Computed values

Q: What does rVV10 give for a neutral In interstitial in InGa3Te3S (P3m1) (32-atom cell)?
A: The largest shift of a host atom is 3.389 Å.

Q: What does WC give for InAu$_4$Sr$_2$Si$_3$ (#115)?
A: The density of states within about 0.4 eV of the Fermi level is 0.395 states/eV per atom.

Q: What does GGA-PBEsol give for GaCuZn$_2$S$_4$ (#121)?
A: The bulk modulus is 83 GPa.

Task: estimate the GGA-PBEsol result for silicon incorporated on the nitrogen sublattice ($\mathrm{Si_{N}}$) in HfMgN$_2$ (#166) (on 1 of 14 sublattice sites) (remark: doubtful).
Answer: net spin moment of the cell 0.406 μB and largest spin moment on one atom 0.080 μB

Q: What does GGA-PBEsol give for the (100) surface of GdTe2 (P4/nmm) (11.0 Å film)?
A: The net moment is 2.3 μB per atom.

Task: estimate the HSE result for VMoSr$_4$O$_8$ (#65).
Answer: density of states within about 0.4 eV of the Fermi level 0.021 states/eV per atom, spin polarisation near the Fermi level 73.77 % and largest spin moment on one atom 1.468 μB

Task: estimate the BLYP+D3 result for the ZnHgSe$_2$(100) surface (#33) (14.3 Å thick layer) (remark: doubtful: it includes the strain energy of another functional's geometry).
Answer: surface energy 0.5 J/m²

Task: estimate the r2SCAN+SOC result for Sb substituting for Pd in PdIn (Pm-3m) (1 in 16).
Answer: density of states within about 0.4 eV of the Fermi level 0.319 states/eV per atom

Q: What does r²SCAN give for a neutral Sc vacancy (6-fold site) in Sc3AlO6 (C2/m) (40-atom cell)?
A: The net spin moment of the cell is 3 μB and the largest spin moment on one atom is 0.648 μB.

Q: What does GGA-PBEsol give for the (100) surface of GaAl2AsSb2 (I-4m2) (10.6 Å film)?
A: The ionization potential is 4.7 eV.

Task: estimate the r²SCAN result for Y$_5$LaAs$_5$P (#8).
Answer: mean distance from As to its 6 nearest neighbours 2.940 Å and mean distance from P to its 6 nearest neighbours 2.901 Å

Task: estimate the GGA-PBEsol result for a neutral oxygen-site vacancy ($\mathrm{V_{O}}$) (1-fold site) in Cr$_2$FeSrO$_8$ (#164) (36-atom simulation cell, with respect to the elemental phases).
Answer: defect formation energy 3.4 eV

Task: estimate the optB88-vdW result for molybdenum incorporated on the chromium sublattice ($\mathrm{Mo_{Cr}}$) in CrBaO$_4$ (#88) (on 1 of 10 sublattice sites) (remark: doubtful: it includes the strain energy of another functional's geometry).
Answer: substitution energy -0.5 eV

Q: What does GGA-PBEsol give for a neutral Co vacancy in Y2Co2Zn (P4/mbm) (30-atom cell) (remark: doubtful)?
A: The net spin moment of the cell is 0.790 μB.

Task: estimate the SevenNet-l3i5+D3(BJ) (machine-learned potential) result for Sn$_2$ZrS$_2$Se$_4$ (#12).
Answer: bulk modulus 28 GPa

Task: estimate the GGA-PBEsol result for lead incorporated on the tantalum sublattice ($\mathrm{Pb_{Ta}}$) in ferroelectric TaLiO$_3$ (on 1 of 8 sublattice sites).
Answer: net spin moment of the cell 1 μB and largest spin moment on one atom 0.106 μB

Q: What does PET-OMat-S (machine-learned potential) give for neutral interstitial helium ($\mathrm{He_{i}}$) in Au$_2$Ba$_3$Ge$_4$ (#12) (27-atom simulation cell, with respect to the elemental phases)?
A: The defect formation energy is 0.4 eV.

Q: What does BEEF-vdW give for the In$_5$NP$_2$As$_2$(010) surface (#8) (8.2 Å thick layer) (remark: doubtful: it includes the strain energy of another functional's geometry)?
A: The surface energy is 0.5 J/m².

Task: estimate the r²SCAN result for the (010) surface of Rb2CdSbH (P21/m) (9.4 Å film).
Answer: ionization potential 3.0 eV

Task: estimate the r²SCAN result for the Pt$_4$IrSc$_5$(110) surface (#123) (9.3 Å thick layer).
Answer: work function 3.8 eV

Q: What does r²SCAN give for tungsten incorporated on the gold sublattice ($\mathrm{W_{Au}}$) in A15 AuTi$_3$ (doped with 12.5% tungsten)?
A: The density of states within about 0.4 eV of the Fermi level is 1.134 states/eV per atom.

Task: estimate the GGA-PBEsol result for Co$_3$MgO$_6$ (#12).
Answer: density of states within about 0.4 eV of the Fermi level 0.734 states/eV per atom, spin polarisation near the Fermi level -37.18 % and largest spin moment on one atom 0.270 μB

Q: What does r²SCAN give for arsenic incorporated on the germanium sublattice ($\mathrm{As_{Ge}}$) in Sn$_2$Fe$_3$Ge (#191) (on 1 of 6 sublattice sites) (remark: not the ground state)?
A: The substitution energy is -0.2 eV.

Task: estimate the HSE12s result for the Pd$_2$TeSe$_6$(11$\bar{2}$0) surface (#162) (13.4 Å thick layer).
Answer: ionization potential 5.5 eV